First-principles data

1. α-quartz SiO2 (space group P3221): DD-RSH-CAM calculated excess of the smallest direct bandgap over the fundamental bandgap at the DD-RSH-CAM level 0.30 eV
2. TaNb$_6$In (space group Pm$\bar{3}$), (210) face: r2SCAN work function 3.9 eV
3. SrBi$_2$Te$_4$ (space group R$\bar{3}$m): r2SCAN volume per atom 37 Å³ per atom
4. TaNb$_2$Te$_6$ (space group C2/m): r2SCAN+D4 volume per atom 27 Å³ per atom
5. SmPd3Se4 (space group Pm-3n): r2SCAN volume per atom 22 Å³ per atom
6. Ni12Pt3Al (space group P4/mmm): r2SCAN calculated band-gap energy 0.0 eV
7. Mg$_4$Ag$_5$In (space group P4/mmm), (001) face: RPBE (remark: relaxed again to a volume 8% larger than its try's) adsorption energy of atomic hydrogen at the GGA-RPBE level 0.24 eV
8. CsNbN$_2$ (space group Pbca): r2SCAN volume per atom 21 Å³ per atom